DFT results

| Formula | Symmetry | System | Theory | Remark | Result | measured |
|---|---|---|---|---|---|---|
| Aurivillius-phase SrBi2Ta2O9 | Cmc21 | at 300 K | r2SCAN | - | phonon frequency below which 50% of the heat is carried 117 1/cm; phonon frequency below which 90% of the heat is carried 438 1/cm | - |
| rhombohedral Sc₂CrVO₆ | R3 | - | r²SCAN+U | - | root-mean-square displacement of Sc along one axis at 0 K 0.040 Å; root-mean-square displacement of Cr along one axis at 0 K 0.036 Å; root-mean-square displacement of V along one axis at 0 K 0.037 Å; root-mean-square displacement of O along one axis at 0 K 0.053 Å | - |
| cubic Ti₄ON₃ | Pm3̄m | - | r2SCAN | - | phonon energy ħω below which 50% of the resistivity ρ(77 K) arises 18 meV | - |
| Rb2PbCr2O8 | R-3m | - | r2SCAN | - | calculated energy band gap 2.66 eV | - |
| hexagonal Ti₃Rh₂In₃ | P6̄2m | - | r2SCAN | - | resistivity ρ at 300 K 55.0 μΩ-cm | - |
| tetragonal Al₂GeS | I4̄2d | - | r2SCAN | signs depend on the cell's orientation | optical-phonon contribution to the Pockels tensor element r63 0.15 pm/V; optical-phonon contribution to the Pockels tensor element r41 -0.10 pm/V | - |
| LiMn4O8 | P212121 | at 600 K | r²SCAN+U | - | lattice heat conductivity 6.2 W/m·K; lattice thermal conductivity κl in the absence of isotopic disorder 6.3 W/m·K; lattice thermal conductivity at a crystallite size of 100 nm 4.2 W/m·K; lattice contribution to the thermal diffusivity 1.7 mm²/s; isochoric heat capacity per unit volume 3.58 MJ/(m³ K); Cv-weighted anharmonic phonon linewidth as % of frequency 2.2 | - |
| alpha-pentatantalum trisilicide | - | - | r2SCAN | - | resistivity ρ at 300 K 23.0 μΩ-cm | resistivity = 108 μΩ cm |
| monoclinic CuMnInSe₃ | Cm | - | HSE06 | - | electronic dielectric constant 6.99; index of refraction (n) 2.64; birefringence Δn 0.050; normal-incidence reflectance below the band gap 0.204; αel 23.2 Å³ per formula unit | - |
| PdAu2F6 | P-1 | holes | HSE06 + SOC | The holes are so heavy that they may hop rather than move in bands, which the calculation assumes | Seebeck coefficient (1e+18 cm⁻³ doping, 900 K) 825 μV K⁻¹; Seebeck coefficient (1e+19 cm⁻³ doping, 900 K) 627 μV K⁻¹; Seebeck coefficient (1e+20 cm⁻³ doping, 900 K) 429 μV K⁻¹; Seebeck coefficient (1e+21 cm⁻³ doping, 900 K) 228 μV K⁻¹ | - |
| Sc3Co2Si3 | Cmcm | - | r2SCAN | - | Sc phonon band center 209 1/cm; Co phonon band center 197 1/cm; Si phonon band center 314 1/cm | - |
| monoclinic La₂CuP₂O | C2/m | T = 600 K | r2SCAN | - | phonon frequency below which 50% of the heat is carried 53 1/cm; phonon frequency below which 90% of the heat is carried 136 1/cm | - |